Simulation summary

Formula  System  Theory  Remark  Result
outward diffusion of N at the Al/Ni-terminated NiAl(110) surface  1.4 N atoms/nm², from its most stable site 2.15 to 4.3 Å deep to that up to 2.15 Å deep  rev-vdW-DF2 + harmonic transition-state theory  not checked against measurements  log10 of the rate constant in s⁻¹ (200 °C) 8.3; log10 of the rate constant in s⁻¹ (300 °C) 9.1; log10 of the rate constant in s⁻¹ (400 °C) 9.7
Si₄₀C₄₄H₆₀ model of a-SiC:H at 42 at% H  reaction Si-CH3 + HCl → Si-Cl + CH4 of one molecule with one Si-CH3 bond, at a representative 1.89 Å Si–C bond, with the attacked Si coordinated by 4 C, and the leaving C by 3 H and 1 Si at 111°, 111° and 112° to that bond  transition-state theory on r²SCAN+rVV10  not checked against measurements; the glass is a bond-switching model; may be several orders of magnitude too high; no tunnelling or back reaction  log10 of the rate constant in s⁻¹ (once the molecule is beside the bond, 25 °C) 0.9; log10 of the rate per bond in s⁻¹ (in equilibrium with the gas at 1 bar, 25 °C) -19.5